Task: estimate the GGA-PBEsol result for Zn2Hg2S3Te (space group Cm).
Answer: volume 24.3 Å³ per atom

Q: What does r²SCAN give for NdLiSe2 (space group R-3m) (remark: doubtful: the cells may be in different spin or electronic states, so their differences needn't come from the stated change)?
A: The computed band gap is 1.07 eV.

Task: estimate the WC result for Ni4PtPdB2 (space group Amm2) ((001)-plane biaxial strain: +1.6%).
Answer: density of states within about 0.2 eV of the Fermi level 0.685 states/eV per atom

Q: What does r²SCAN give for ZnPdPt2Mg4 (space group R-3m)?
A: The volume is 15.8 Å³ per atom.

Task: estimate the GFN1-xTB (tight binding) result for Ga3In2P4As (space group Cm) (+2% strain applied along the [100] axis).
Answer: energy relative to the unstrained cell 3.014 meV/atom and uniaxial stress, positive in tension 2.032 GPa

Q: What does GGA-PBEsol give for CuAuK2Te2 (space group C2/m)?
A: The onset of strong absorption (10 per μm) is 1.545 eV, the reflectance at 589 nm is 19.34 %, the refractive index at 589 nm is 2.243, the extinction coefficient at 589 nm is 0.778, the refractive index at 193 nm is 1.203 and the extinction coefficient at 193 nm is 1.351.

Q: What does GGA-PBEsol give for ZnInSiN3 (space group Cc) (on the lattice of ZnInGeN3)?
A: The computed band gap is 1.22 eV.

Q: What does PBEsol+DMFT give for CrTe2 (space group Pnnm) (remark: not the ground state)?
A: The largest lasting moment of a d shell in the paramagnet is 2.627 μB and the largest instantaneous moment of a d shell is 3.038 μB.

Task: estimate the HLE17 result for GeMg4O5 (space group I4/mmm) (at 20 GPa).
Answer: median energy of the optical transitions 4.359 eV

Q: What does HSE06 give for Al3Cu3Ag (space group I4mm)?
A: The density of states within about 0.2 eV of the Fermi level is 0.139 states/eV per atom.

Task: estimate the PET-OMat-S (machine-learned potential) result for Al3Cr4Ta (space group P4/mmm).
Answer: elastic constant C44 92.56 GPa, Poisson's ratio (Hill average) 0.261, longitudinal speed of sound in a polycrystal 5.956 km/s, transverse speed of sound in a polycrystal 3.388 km/s and elastic Debye temperature 462.1 K

Q: What does MACE-MPA-0 (machine-learned potential) give for Ba2PrRuO6 (space group P4/mmm) (P4/mmm order with 67% unlike pairs)?
A: The volume is 16.4 Å³ per atom.